- loss of one H atom from adsorbed CH3C to the surface, forming CH2C* and H*, on Si-terminated NbSi2(10-12): harmonic transition-state theory on r2SCAN+rVV10//rev-vdW-DF2 (remark: the same calculation in rev-vdW-DF2 missed its lab check on barriers; the barrier may be too low, as DFT didn't follow the whole path) log10 of the forward rate constant in s⁻¹ (200 °C) 5.0, log10 of the forward rate constant in s⁻¹ (300 °C) 6.3, log10 of the forward rate constant in s⁻¹ (400 °C) 7.3, log10 of the backward rate constant in s⁻¹ (300 °C, per site at unit coverages) 6.0
- polar Pca2_1 Hf0.5Zr0.5O2(001) slab between the (111) faces of two gold electrodes shorted together, 8-cation-layer ordered-alloy film, fcc Au coherently strained to it, single domain, atomically abrupt interfaces, cubic fluorite as the polarization reference, P pointing from layer 1 to the last layer: r2SCAN+rVV10 (remark: not checked against measurements; an electrode reconstructed) density of states at the Fermi level in cation plane 1 0.0093 per eV per cation, density of states at the Fermi level in cation plane 2 0.00081 per eV per cation, density of states at the Fermi level in cation plane 3 5.8e-05 per eV per cation, density of states at the Fermi level in cation plane 4 9e-06 per eV per cation, density of states at the Fermi level in cation plane 5 3.4e-05 per eV per cation, density of states at the Fermi level in cation plane 6 0.00031 per eV per cation
- neutral Ti atom interacting with a neutral Sb atom in vacuum, spin-polarized (unrestricted), lowest state found: scalar-relativistic MP2 (remark: less sure, as one determinant describes the pair poorly; unlike r2SCAN's) net number of unpaired spins (1.8 Å apart) 1, net number of unpaired spins (2 Å apart) 3
- Si0.5Ge0.5(100)-(2×1), with one Cl on each dimer atom, etch step (*Si)2SiCl2 → the surface without it + SiCl2(g) (SiCl2 leaving; once the site has reacted with 1 Cl2), at the Si that starts bonded to Cl at 2.04, Cl at 2.06, Si at 2.33 and Si at 2.33 Å, whose 2.33 Å bond breaks, 1.22 nm² cell: HSE06-D3(BJ)//r2SCAN+rVV10 (remark: r2SCAN+rVV10 missed its lab check on desorption; includes the strain of a crowded layer; one random arrangement of the alloy) reaction energy (to the separated products) 2.22 eV
- gaseous tris(methylcyclopentadienyl)scandium (Sc(MeCp)3), C atom (bonded to H, 2 C and Sc; C-C 1.41 Å, C-Sc 2.67 Å; one of 6 alike), molecule in isolation: r2SCAN on r2SCAN+rVV10 geometries Bader charge of C (ground state) -0.02 e, Bader charge of C (with the core hole, counting its charge) -1.29 e
- amorphous phase of In-Ga-Zn-O with 4:1:1 cation stoichiometry, O atom (bonded to 2 In and 2 Zn; 2.63 Å from the defect) at an O vacancy holding two H (charge 0; as two H on metals; the missing O was bonded to 2 In, 1 Ga and 1 Zn; nearest metals Ga at 2.0 Å, In at 2.4 Å, Zn at 2.4 Å, In at 2.5 Å and In at 3.2 Å): r2SCAN meta-GGA (remark: such values missed their lab check; a learned potential made the glass) quadrupole coupling C_Q of ¹⁷O 3.02 MHz, field-gradient asymmetry η 0.58
- an isolated pair of neutral Mg and K atoms, lowest electronic state found, classical scattering by the repulsive part of the potential, K striking Mg at rest, by laboratory energy: scalar-relativistic r2SCAN (remark: not checked against measurements) nuclear stopping cross section (at 261 eV) 397 eV Å², nuclear stopping cross section (at 783 eV) 594 eV Å², nuclear stopping cross section (at 2609 eV) 883 eV Å², nuclear stopping cross section (at 7826 eV) 1100 eV Å²
- gas-phase reaction NbBr3 → NbBr2 + Br: a collision-limit estimate on ωB97M-V//PBE0-D3(BJ) with Lindemann falloff (remark: not checked against measurements) log10 of an upper bound on the rate constant in s⁻¹ (300 °C, in 100 Pa of N2) -17.8
- diamond cubic Si (space group Fd-3m), Te_Si–Vac_Si complex, charge +1, spin 1/2, about Cs symmetry, nucleus: Te with 3 Si at 2.59 to 2.60 Å, part of the defect, 3.74 Å from the atom with the most spin: DD-PBE0 on HSE06 geometries net spin on the atom (in its Voronoi cell) 0.012 electrons
- MgO (space group Fm-3m), vacancy on O's site, charge +2, no free-carrier scattering: PBEsol (partly with r2SCAN force constants) + T-matrix and Boltzmann transport (remark: the same calculation in r2SCAN missed its lab check on dopants that give free carriers; the defect's scattering is probably a little low; a lower structure may have been missed; this charge state may not be the stable one) lattice thermal conductivity at 300 K (1e17 defects/cm³) 54.2 W/(m K), lattice thermal conductivity at 300 K (1e18 defects/cm³) 54.0 W/(m K), lattice thermal conductivity at 300 K (1e19 defects/cm³) 52.4 W/(m K), lattice thermal conductivity at 300 K (1e20 defects/cm³) 42.0 W/(m K), lattice thermal conductivity at 300 K (1e21 defects/cm³) 21.0 W/(m K)
- aqueous HF/acetic acid etch step that breaks the Si-O bond of the SiO2 model cluster SiF3-OSi(OH)3, 3 extra explicit H2O, [preassociated etchant] = 1 M, associative mechanism: PBE0-D3(BJ)/SMD//B3LYP-D4 (remark: this method missed its lab check) Gibbs energy barrier at 25 °C (largest rise from the reactants or any minimum reached first) 27.6 kJ/mol, log10 of the Eyring rate per bond in s⁻¹ (25 °C, 1 mol/L of preassociated etchant) 8.0
- wurtzite AlN with Be on 25% of the cation sites and Ti on 25% of the cation sites, stress-free, one quasi-random Al24Be12Ti12N48 cell, single domain: HSE06 hybrid DFT (remark: not checked against measurements; linear only in small strains) elastic constant C11 318 GPa, elastic constant C12 140 GPa, elastic constant C13 117 GPa, elastic constant C33 184 GPa, elastic constant C44 115 GPa